crystal; space group; case; theory; remark; substitution energy [eV]
Al6Ca4O13; I-43m, cubic; Ni_Al defect, 1-in-12 replacement; r2SCAN+rVV10; -; 6.7
La3NTe3; C2/m, monoclinic; C_N defect, 1-in-4 replacement; DFT (r2SCAN); -; 3.8
GaZn4Au3La2; P-4m2, tetragonal; In_Zn defect (site 1 of 3), 1-in-16 replacement; DFT-PBEsol; -; -0.1
hexagonal perovskite Ta4Ba5O15; -; Hf_Ta defect (3-fold site), 1-in-4 replacement; DFT-PBEsol; -; 1.6
A15 IrMo3; -; Li_Ir defect, 1-in-8 replacement; PET-OMat-S (machine-learned potential); -; 1.5
Zn5SSe3Te; R3m, rhombohedral; Br_S defect, 1-in-4 replacement; r2SCAN+D4; -; 1.8
CdRb2Ge; Cmcm, orthorhombic; P_Ge defect, 1-in-8 replacement; DFT-PBEsol; doubtful; -0.6
Zn2STe; Cm; Se substituting for Te (site 2 of 3), 1 in 9; hybrid DFT (HSE06); -; -0.7
Sb4Te3; R-3m, rhombohedral; Mg_Sb defect (6-fold site), 1-in-16 replacement; DFT-PBEsol; -; -1.4
SnZn8Cu4; C2/m, monoclinic; Cd_Zn defect (14-fold site), 1-in-16 replacement; DFT-PBEsol; -; 0.2
SnIr2LaGe; P4/nmm, tetragonal; Al_Ge defect, 1-in-8 replacement; GAM; -; 0.3
Ru2SrO6; P-31m, trigonal; Se_O defect, 1-in-18 replacement; rev-vdW-DF2; doubtful: it includes the strain energy of another functional's geometry; 2.6